Calculated properties

compound, space group, theory, result
Tl3TaSe2S2, Fmm2, r²SCAN+rVV10, distance between the nearest tantalum and sulfur atoms 2.26 angstrom; distance between the nearest tantalum and selenium atoms 2.41 angstrom; distance between the nearest thallium and sulfur atoms 3.09 angstrom
TiAsTe, Immm, r²SCAN, stiffness matrix element C44 70.8 GPa; stiffness matrix element C55 93.6 GPa; stiffness matrix element C66 60.7 GPa
Bi2FrS4, "P-1, triclinic", r²SCAN+rVV10, mean atoms-in-molecules (AIM) basin volume for Fr 39.1 Å^3; mean atoms-in-molecules (AIM) basin volume for Bi 24.7 Å^3; mean atoms-in-molecules (AIM) basin volume for S 29.8 Å^3
Am6NpO12, "R-3, rhombohedral", r²SCAN, enthalpy of formation -3.31 eV per atom
BiMg4CsSb2, "P4/mmm, tetragonal", r²SCAN+rVV10, distance between the nearest magnesium and antimony atoms 2.82 angstrom; distance between the nearest magnesium and bismuth atoms 3.02 angstrom; distance between the nearest cesium and antimony atoms 4.09 angstrom
Zn2CoTa, "P4mm, tetragonal", r²SCAN, imaginary dielectric function ε_2 (interband only) at 3 eV 16; imaginary dielectric function ε_2 (interband only) at 5 eV 12
NpTl2Cs3Br9, "P-3m1, trigonal", r²SCAN+rVV10, volume 43.0 A^3/atom
K2TiSb2Se6, C2/m, r²SCAN+rVV10, calculated smallest direct gap 0.64 eV; calculated electronic band gap E_g with SOC included 0.58 eV